* CrPtNi₃ [C2/m, no. 12], (010) facet, d_slab = 5.4 Å: DFT (PBEsol) surface energy 2.77 J/m²
* RhSnTe [P2₁/c, no. 14], (110) facet, d_slab = 8.8 Å: PET-OMAD-S+D3(BJ) (machine-learned potential) surface energy 1.69 J/m²
* GaAl₂N₃ [I-4m2, no. 119], (100) facet, d_slab = 9.4 Å: r2SCAN meta-GGA surface energy 2.35 J/m²
* Sc₂CuSe [Cmcm, no. 63], (110) facet, d_slab = 10.8 Å: DFT (PBEsol) surface energy 1.39 J/m²
* ScHf2Si2 [P4/mbm], (100) surface, 10.5 Å film: r2SCAN meta-GGA surface energy 2.18 J/m²
* SrCaCr₂O₈ [I-4m2, no. 119], (100) facet, d_slab = 7.4 Å: HSE06 hybrid DFT surface energy 0.26 J/m²
* ScPd5Ag2 [I4/mmm], (100) surface, 4.0 Å film: MACE-MPA-0 (machine-learned potential) surface energy 1.28 J/m²
* CaNi₂Cu₄ [I4/mmm, no. 139], (101) facet, d_slab = 11.3 Å: HSE06 hybrid DFT (remark: doubtful: it includes the strain energy of another functional's geometry) surface energy 1.43 J/m²
* YIrGa [Pnma], (001) surface, 7.7 Å film: DFT-LDA (remark: doubtful: it includes the strain energy of another functional's geometry) surface energy 1.91 J/m²
* Pd5Zn [P-62m], (10-10) surface, 12.3 Å film: DFT (PBEsol) surface energy 1.98 J/m²
* Sc₃CoAg₂ [Cmmm, no. 65], (010) facet, d_slab = 13.7 Å: DFT (PBEsol) surface energy 1.40 J/m²
* Ti₃MoC₃ [Cmcm, no. 63], (001) facet, d_slab = 8.6 Å: r2SCAN meta-GGA surface energy 1.81 J/m²